non-crystalline In–Ga–Zn oxide with [In]:[Ga]:[Zn] = 3:1:2, O atom (bonded to 2 Ga and 1 Zn; to 1 In and 2 Ga without the defect; 2.97 Å from the defect) at an O vacancy holding two H (charge +2; as one H on metal and a hydroxyl; the missing O was bonded to 1 In, 1 Ga and 2 Zn; nearest metals Zn at 1.7 Å, Ga at 2.0 Å, Zn at 2.1 Å, In at 3.0 Å and Ga at 3.4 Å) / LAK on r2SCAN geometries (remark: such values missed their lab check; a learned potential made the glass; includes a lasting rearrangement of the glass) / ¹⁷O C_Q 4.74 MHz
the reaction MoOCl4(g) + 3 H2(g) → Mo(s) + 4 HCl(g) + H2O(g) / CCSD(T) with measured sublimation enthalpies / reaction enthalpy at 298 K -0.89 eV
monoclinic ZrO2 in P21/c, Os on Zr's site, net spin 1 μB at charge -3 and 0 μB at charge -4, in a metastable form at charge -3 / r2SCAN meta-GGA (remark: one charge is never the lowest (negative U); this method missed its lab check) / (-3/-4) charge transition level above the VBM 3.33 eV / (-3/-4) charge transition level below the CBM 0.82 eV
atomic H adsorbed on Ir(111) precovered with 1.9 (MeCp) per nm², 1.61 nm² cell / r2SCAN+rVV10//rev-vdW-DF2 (remark: the same calculation in rev-vdW-DF2 missed its lab check on clean surfaces; the clean surface's cell may differ in width) / change in E_ads with respect to the pristine surface (positive = less strongly bound) 0.07 eV
GaN (gallium nitride), Sn_{i} defect, in the lowest form on its migration path / HSE06 hybrid DFT (remark: a rival form or path lies close; not checked against measurements) / algebraically smallest eigenvalue of Pij, the elastic dipole tensor, in the +2 charge state with EF at the valence-band edge (positive if the crystal expands) 29.9 eV / second-largest principal value of the elastic dipole tensor Pij at q = +2 with the Fermi level at the valence band edge (positive sign for expansion) 31.3 eV / largest elastic dipole eigenvalue at charge +2, Fermi energy at the valence-band maximum (positive if the lattice expands) 37.4 eV
the reaction OCHNCHC(O)O* → CHNCHO* + CO2* on Cu(111) / harmonic transition-state theory on rev-vdW-DF2 (remark: this method missed its lab check on barriers) / log10(kf/s⁻¹) at 200 °C 4.5 / log10(kf/s⁻¹) at 300 °C 6.2 / log10(kf/s⁻¹) at 400 °C 7.5 / log10 of the reverse rate constant in s⁻¹ at 300 °C, per site at unit coverages 7.2
theta-CuAl2 in No. 140, Si_{Cu} defect / GGA-PBEsol (remark: not checked against measurements) / V_rel 4.2 Å3 / formation energy sensitivity to equibiaxial tensile strain in the (001) plane, ∂E_form/∂ε -8 meV/% / dE_f/dε (uniaxial stress ∥ [100], tensile ε > 0) -3 meV/%
clean w-ZnO(10-10), reaction ZnCl2(CO)* + CO(g) → ZnCl2(CO)2* at a top Zn atom (originally bonded to 3 O), 1.34 nm² cell / r2SCAN+rVV10 (remark: not checked against measurements; a state may be metastable) / reaction energy of ligand uptake -0.30 eV
CH3C(O)CC(CH3)O on Al-terminated RuAl(100) / r2SCAN+rVV10//rev-vdW-DF2 (remark: the same calculation in rev-vdW-DF2 missed its lab check) / formation energy referenced to gas-phase CH4, H2O and H2 3.80 eV
Si, Au_{Si}–H_{i} pair, net spin 1 μB at charge +1 and 2 μB at charge 0 / HSE06 hybrid DFT (remark: the spin is unsure; such energies were too low in their lab check) / vertical PL energy, conduction band electron captured by the defect at q = +1 0.82 eV / vertical electron photoionization energy of the defect in charge state 0 1.00 eV / vertical transition energy for radiative hole capture, initial charge state 0 0.14 eV / vertical photoionization energy for hole emission from charge state +1 0.32 eV
hydrolytic Si–F scission in Si(OH)2F-F by H3O⁺ under acidic aqueous conditions, 3 further explicit waters, etchant at 1 mol/L, associative path / LC-ωPBE-D3(BJ)/SMD//B3LYP-D4 (remark: this method missed its lab check; probably too high, as the hydronium must stay beside the bond) / effective activation Gibbs energy at 25 °C (maximum rise above the lowest preceding minimum, reactants included) 91.5 kJ mol⁻¹ / base-10 logarithm of the per-bond Eyring rate in s⁻¹ at 25 °C and an etchant concentration of 1 mol L⁻¹ -3.2
gaseous BN, name: boron mononitride / ωB97M-V//ωB97X-D3(BJ) (remark: not checked against measurements) / ionisation energy (vertical) 11.43 eV / vertical electron affinity 2.87 eV / negative-ion vertical detachment energy 3.00 eV
e + AsF5 → F + AsF4+ + 2e (dissociative ionization, gas phase) / ωB97M-V//ωB97X-D3(BJ) (remark: not checked against measurements) / Eth (thermochemical, 0 K) 13.72 eV
non-crystalline In–Ga–Zn oxide with [In]:[Ga]:[Zn] = 1:3:6, O atom (neighbours Ga at 1.85 Å (which has 3 O), Zn at 1.99 Å (4 O), In at 2.17 Å (5 O); 2.41 Å from the defect) at an O vacancy (charge 0; the missing O was bonded to 1 In, 2 Ga and 1 Zn; nearest metals Ga at 1.7 Å, Ga at 1.7 Å, Zn at 1.8 Å, In at 2.7 Å and Ga at 3.2 Å), 1 eV broadening, energy scale calibrated to ZnO's measured peak / r2SCAN with a full core hole (remark: not checked against measurements; a learned potential made the glass) / peak absorption cross section at the oxygen K edge (1st peak out of 3) 0.81 Mb / cross section at the 2nd of 3 maxima in the O K-edge NEXAFS 0.99 Mb / O K-edge absorption cross section at the 3rd of 3 peaks 0.52 Mb
Bi_Se defect in a free-standing InSe monolayer / r2SCAN+rVV10 (remark: not checked against measurements) / ΔHf for q = 0 with solid Bi and solid Se as reservoirs 2.48 eV
alpha-Al2O3 in No. 167, F_{O}–Vac_{O} pair, charge 0, spin 1/2, about C1 symmetry, nucleus: O with 4 Al at 1.84 to 1.98 Å, 3.79 Å from the atom with the most spin / DD-PBE0 on HSE06 geometries / isotropic hyperfine parameter a for ¹⁷O -31.3 MHz / A_dip(¹⁷O) (A∥ = A_iso + 2A_dip) -2.76 MHz / ¹⁷O quadrupolar coupling constant CQ 2.44 MHz / Voronoi atomic spin population ρ 0.020 electrons
gas-phase dissociative ionization e⁻ + ZrEt → Zr⁺ + C2H5 + 2 e⁻ / ωB97M-V//ωB97X-D3(BJ) (remark: not checked against measurements; a ground state's spin is unsure; an atom's spin-orbit lowering may be too small) / Eth (thermochemical, 0 K) 8.89 eV
single gas-phase pair of neutral Na and Sr atoms, lowest electronic state found, head-on collision, by centre-of-mass energy / scalar-relativistic Hartree-Fock (remark: not checked against measurements) / classical turning point at 1000 eV 0.4784 Å / classical turning point at 3000 eV 0.3115 Å
amorphous SiO2 surface bearing 4.1 OH groups per nm², reaction O-H* + HfCp2Cl2 → O-Hf(C5H5)Cl2* + CpH (HfCp2Cl2 = dichlorobis(cyclopentadienyl)hafnium) at a full inhibitor layer of bis(dimethylamino)dimethylsilane (bound by SiMe2(NMe2)2 + H* → SiC4H12N* + C2H7N; 2.1 per nm²), 1.45 nm² cell, gas at 10 Pa / transition-state theory on ωB97M-V//r2SCAN+rVV10 (remark: not checked against measurements; one patch of a glass that a learned potential made; the slab has a lower form; with estimated vibrations) / decadic logarithm of the rate coefficient in s⁻¹ for reaction out of the adsorbed state at 250 °C -11.1
P on the Co site at the coincidence interface between B20 CoSi(001) and Ti-terminated TiN(111), one solute atom per 1.15 nm², matched at 6:15 surface cells, rotated by 0°, TiN strained by 1.5% and -2.4% / r2SCAN meta-GGA (remark: not checked against measurements; an idealized interface, with no sites tried inside the TiN; the host has moments that may be an artifact; the interface was relaxed in a higher electronic state; the solute relaxes over 1 Å off that site) / lowest segregation energy, referenced to a substitutional site in bulk CoSi (negative values favour segregation) -3.39 eV
short-circuited Pt(001)/BaTiO3(001)/Pt(001) capacitor with a tetragonal P4mm film, 17 cation planes thick, ending in TiO2, at -3% biaxial strain, fcc Pt strained to fit the film, abrupt single-domain model / PBEsol on r2SCAN+rVV10 geometries (remark: the same calculation in HSE06 missed its lab check; a band edge is near the Fermi level in r2SCAN+rVV10, so carriers may spill into the film) / electron barrier height for polarization directed away from the interface 0.49 eV / n-type SBH (polarization into the interface) -0.12 eV / Φp (P pointing away from the interface) 1.39 eV / hole barrier Φh at the interface with positive bound polarization charge 2.00 eV
substrate-free HfO2 film with a thickness of 7 cation layers, cut parallel to the (001) plane of the polar Pca21 crystal, polar axis c, bare, faces named by its polarization as cut / HSE06 on r2SCAN+rVV10 geometries (remark: not checked against measurements) / polymorph energy of the bulk from which the slab was cut, measured from the monoclinic (P21/c) bulk 72.4 meV per cation
the gas-phase dissociative ionization e⁻ + SnH3Ph → SnH3⁺ + Ph + 2 e⁻ / CCSD(T)//ωB97X-D3(BJ) (remark: not checked against measurements) / Eth (thermochemical, 0 K) 10.99 eV
gaseous Mo(SiH3O)2F2 / PW6B95-D3(BJ)//ωB97X-D3(BJ) / ΔEST (singlet minus triplet) 37.1 kJ mol⁻¹